DFT results

Sc on Zr's site in monoclinic ZrO2 in P21/c (charge 0, spin 1/2, about C1 symmetry, nucleus: O with 2 Zr at 2.02 to 2.05 Å and 1 Sc at 2.15 Å, 2.74 Å from the atom with the most spin) was studied in r2SCAN on HSE06 geometries (remark: a lower, rearranged state exists), where its ¹⁷O quadrupolar coupling constant CQ equals 0.98 MHz and its atomic spin population (Voronoi partitioning) equals 0.047 electrons.
Within r2SCAN on HSE06 geometries, Sc on Hf's site next to a vacancy of O in HfZrO4 in Pc (polar orthorhombic phase, Hf and Zr in alternate (001) planes, charge +2, spin 1/2, on the O site with 2 Hf and 1 Zr at a mean 2.11 Å, about C1 symmetry, nucleus: O with 2 Zr at 2.02 to 2.30 Å and 1 Hf at 2.11 Å, 2.54 Å from the atom with the most spin) (remark: the sign means little, as η is near 1) is found to have a ¹⁷O quadrupolar coupling constant CQ of 2.06 MHz.
Si_Hf-Ti_Hf in baddeleyite-type hafnia (charge -1, spin 1/2, about C1 symmetry, nucleus: O with 1 Ti at 2.07 Å and 3 Hf at 2.17 to 2.26 Å, 2.07 Å from the atom with the most spin) was studied in DD-PBE0 on HSE06 geometries (remark: the sign means little, as η is near 1), where its ¹⁷O quadrupolar coupling constant CQ equals 0.75 MHz.
Within hybrid DFT (HSE06), a Co_Al center in sapphire (aluminum oxide) (charge -2, spin 1, about C3 symmetry, nucleus: O with 4 Al at 1.81 to 2.08 Å, 4.23 Å from the atom with the most spin, mean of 3 alike) (remark: the sign means little, as η is near 1) is found to have a ¹⁷O quadrupolar coupling constant CQ of 2.20 MHz and an EFG asymmetry (Vxx − Vyy)/Vzz of 0.91.
An Os_In center in bixbyite indium(III) oxide in Ia-3 (charge +3, spin 1, on the In site with 6 O at a mean 2.19 Å, about C2 symmetry, nucleus: O with 1 Os at 1.85 Å and 3 In at 2.38 to 2.44 Å, 1.85 Å from the atom with the most spin, mean of 2 alike) was studied in r2SCAN on HSE06 geometries, where its ¹⁷O quadrupolar coupling constant CQ equals -5.73 MHz and its atomic spin population (Voronoi partitioning) equals 0.122 electrons.
Within DD-PBE0 on HSE06 geometries, Al_Si-H_i in zirconium orthosilicate in I41/amd (charge -1, spin 1/2, about C1 symmetry, nucleus: O with 1 Si at 1.61 Å and 2 Zr at 2.21 to 2.22 Å, 2.22 Å from the atom with the most spin) (remark: this charge is never the stable one; the sign means little, as η is near 1) is found to have a ¹⁷O quadrupolar coupling constant CQ of -2.67 MHz.
N on O's site next to P on Si's site in HfSiO4 in I41/amd (charge +1, spin 1/2, about Cs symmetry, nucleus: O with 1 Si at 1.63 Å and 2 Hf at 2.11 to 2.31 Å, 2.8 Å from the atom with the most spin, mean of 2 alike) was studied in PBEsol on HSE06 geometries (remark: the sign means little, as η is near 1), where its ¹⁷O quadrupolar coupling constant CQ equals -2.46 MHz.
Ga_Si-P_Si in alpha-quartz silicon dioxide in P3221 (charge +1, spin 1/2, about C1 symmetry, nucleus: O with 1 Si at 1.69 Å and 1 Ga at 1.92 Å, with the most spin) was studied in r2SCAN on HSE06 geometries (remark: HSE06, which gave the structure, may spread the hole too far), where its ¹⁷O quadrupolar coupling constant CQ equals -9.85 MHz and its atomic spin population (Voronoi partitioning) equals 0.665 electrons.
A Mn_Sn center in tetragonal rutile stannic oxide (charge 0, spin 3/2, about D2h symmetry, nucleus: O with 1 Mn at 1.96 Å and 2 Sn at 2.09 Å, 1.96 Å from the atom with the most spin, mean of 2 alike) was studied in r2SCAN on HSE06 geometries, where its ¹⁷O quadrupolar coupling constant CQ equals 7.04 MHz and its atomic spin population (Voronoi partitioning) equals 0.004 electrons.
Al on Mg's site next to interstitial H in MgO in Fm-3m (charge +1, spin 1/2, about Cs symmetry, nucleus: O with 1 H at 1.97 Å and 6 Mg at 2.06 to 2.18 Å, 1.97 Å from the atom with the most spin) was studied in r2SCAN on HSE06 geometries (remark: this charge is never the stable one), where its ¹⁷O quadrupolar coupling constant CQ equals -0.37 MHz and its atomic spin population (Voronoi partitioning) equals 0.099 electrons.
Sn_Ga-V_Ga in monoclinic gallium(III) oxide (charge -1, spin 1/2, on the Ga site with 4 O at a mean 1.84 Å and the Ga site with 4 O at a mean 1.84 Å, about Cs symmetry, nucleus: O with 3 Ga at 1.86 to 2.04 Å, 2.73 Å from the atom with the most spin, mean of 2 alike) was studied in r2SCAN on HSE06 geometries (remark: this charge is never the stable one), where its ¹⁷O quadrupolar coupling constant CQ equals -2.35 MHz and its atomic spin population (Voronoi partitioning) equals 0.035 electrons.
Within r2SCAN on HSE06 geometries, N_O-N_O in argutite (germania) (charge -1, spin 1/2, about C1 symmetry, nucleus: O with 3 Ge at 1.86 to 2.00 Å, 2.68 Å from the atom with the most spin) is found to have a ¹⁷O quadrupolar coupling constant CQ of 7.70 MHz and an atomic spin population (Voronoi partitioning) of 0.014 electrons.
Within PBEsol on HSE06 geometries, an Ir_Zn center in zinc(II) oxide (charge 0, spin 3/2, about C3v symmetry, nucleus: O with 4 Zn at 1.96 to 1.98 Å, 5.02 Å from the atom with the most spin, mean of 6 alike) (remark: the sign means little, as η is near 1) is found to have a ¹⁷O quadrupolar coupling constant CQ of 0.11 MHz.
A Cr_Ti center in anatase titania (charge +2, spin 1, about Cs symmetry, nucleus: O with 1 Cr at 1.62 Å and 2 Ti at 2.18 to 2.30 Å, 1.62 Å from the atom with the most spin) was studied in r2SCAN on HSE06 geometries (remark: a lower, rearranged state exists; the ground state is unsure), where its ¹⁷O quadrupolar coupling constant CQ equals 1.25 MHz and its atomic spin population (Voronoi partitioning) equals -0.130 electrons.
A W_Ti center in tetragonal STO (charge +1, spin 1/2, about C1 symmetry, nucleus: O with 1 W at 1.94 Å, 1 Ti at 2.03 Å and 2 Sr at 2.73 to 2.77 Å, 1.94 Å from the atom with the most spin) was studied in r2SCAN on HSE06 geometries (remark: some of the distortion may be the host's own), where its ¹⁷O quadrupolar coupling constant CQ equals -1.39 MHz and its atomic spin population (Voronoi partitioning) equals 0.029 electrons.
N_O-H_i in bixbyite yttria (charge +1, spin 1/2, about C1 symmetry, nucleus: O with 4 Y at 2.17 to 2.35 Å, 4.6 Å from the atom with the most spin) was studied in r2SCAN on HSE06 geometries (remark: this charge is never the stable one), where its ¹⁷O quadrupolar coupling constant CQ equals -0.80 MHz and its atomic spin population (Voronoi partitioning) equals 0.016 electrons.